PET-OMat-S (machine-learned potential) gives Ni2SeTe (P-6m2) a volume of 16.9 Å^3/atom. PET-MAD-S 1.6 (machine-learned potential) gives orthorhombic GaWB (#63) a Debye temperature from elastic constants of 498.4 K. GGA-PBE gives trigonal ZrLu (#164) (4 + 4 superlattice) a mass density of 8.514 g/cm^3, a nearest-neighbor distance averaged over all atoms of 3.239 angstrom, a cell length a of 3.358 angstrom, a length of lattice vector c of 21.27 angstrom, a mean interatomic distance between lutetium and its 12 nearest neighbouring atoms of 3.374 angstrom and a mean interatomic distance between zirconium and its 12 nearest neighbouring atoms of 3.275 angstrom. r2SCAN meta-GGA gives monoclinic ordered Ta0.5Nb0.5Re (#12) a mean interatomic distance between tantalum and its 8 nearest neighbouring atoms of 2.758 angstrom. GGA-PBEsol predicts that rhombohedral ordered SnS0.5Te0.5 (#166) has a heat of formation of -0.36 eV atom⁻¹. PET-OMat-S (machine-learned potential) predicts that tetragonal ordered EuS0.5Te0.5 (#123) has a heat of formation of -1.84 eV atom⁻¹. DFT-LDA predicts that full-Heusler FeCo2Ge (remark: doubtful) has a DOS near E_F (about ±0.4 eV) of 0.861 states/eV per atom and a spin polarization near E_F of -47.88 %. GGA-PBEsol gives trigonal ScBN2 (#156) a volume of 10.0 Å^3/atom. DFT-LDA predicts that an isolated sheet of Bi2S3 (two layers, parallel, S over Bi) has a conduction band minimum below the vacuum level of 5.61 eV. GGA-PBEsol gives tetragonal ordered InP0.5Sb0.25As0.25 (#115) (1 + 1 superlattice) a bulk modulus B_0 of 56 GPa. GGA-PBE gives tetragonal NiCoLaGe2 (#123) (2 + 2 superlattice) (remark: doubtful) a magnetization M of 0.12 Bohr magnetons per atom. PBE+D3(BJ) gives an isolated sheet of TiSeTe (two layers, parallel, Se over Ti) (remark: doubtful) a work function φ of 4.74 eV. GGA-PBE gives tetragonal ordered Rb0.5K0.5NbO3 (#99) (1 + 1 superlattice) (remark: doubtful) a direction-averaged hole mass m_h (harmonic mean) of 1.663 m_e. r2SCAN meta-GGA predicts that trigonal ordered Cd0.25Zn0.75Se0.25S0.25Te0.5 (#156) (1 + 1 superlattice) has a heat of formation of -0.63 eV atom⁻¹. PBE+D4 gives CdHgZn2Se4 (P3m1) (2 + 2 superlattice) (remark: doubtful: it includes the strain energy of another functional's geometry) a heat of formation of -0.49 eV atom⁻¹. MACE-MPA-0+D3(BJ) (machine-learned potential) predicts that WMoSe4 (P-6m2) has a heat of formation of -0.65 eV atom⁻¹. r2SCAN meta-GGA gives tetragonal WGe2 (#139) (remark: doubtful: it includes the strain energy of another functional's geometry) a heat of formation of 0.13 eV atom⁻¹. GGA-PBE predicts that orthorhombic Bi2AgLiCs4 (#38) (2 + 2 superlattice) has a heat of formation of -0.39 eV atom⁻¹. GGA-PBEsol gives orthorhombic ordered TaTiSi1.5Ge0.5 (#47) (1 + 1 superlattice) a heat of formation of -0.44 eV atom⁻¹. revPBE predicts that tetragonal Ta2SrLi2O7 (#139) has a direction-averaged hole mass m_h (harmonic mean) of 1.545 m_e. optB88-vdW gives NiAs-type BiNi a volume of 19.9 Å^3/atom. HSE06@PBE predicts that trigonal ordered Mg0.5Zn0.5SiN2 (#156) (2 + 2 superlattice) has a calculated energy band gap of 2.13 eV. BLYP predicts that trigonal WTiC (#156) (remark: doubtful: it includes the strain energy of another functional's geometry) has a heat of formation of -0.50 eV atom⁻¹. GGA-PBEsol gives monoclinic PtPdTe2 (#11) a volume of 22.2 Å^3/atom.